crystal  symmetry  case  theory  result
Ti₅WGe₂Si₂  Cmmm  -  HISS  computed band gap 0.0 eV
LaZrGe  I4/mmm  neutral Ge vacancy (VGe), 30-atom cell, μ_i = μ_i(pure element)  DFT (PBEsol)  formation energy 3.3 eV
(100)-oriented Pt₂Ni surface  I4/mmm  8.1 Å slab  r2SCAN meta-GGA  work function 5.0 eV
Cu4Zn2Sn2SeS3Te4  Cm  -  r2SCAN meta-GGA  formation energy -0.4 eV/atom